Simulation summary

1. LaCuSnS3 in Ama2, no. 40: HSE computed smallest valence-to-conduction band gap at the same k-point 2.281 eV
2. CdPbGePAs in P1: GGA-PBEsol mean atomic volume 24.3 Å³/atom
3. Zn4SSeTe2 in Cm, no. 8, +3% strain applied along the [010] axis: DD-r²SCANH computed smallest valence-to-conduction band gap at the same k-point 1.538 eV
4. ZnCdAt4 in I-4, 1 + 1 superlattice: GGA-PBEsol static dielectric constant ε_0 8.4